With HSE, we obtain for the (010) surface of LiSbS (space group P21/m) (19.6 Å film) (remark: doubtful) a work function of 4.34 eV.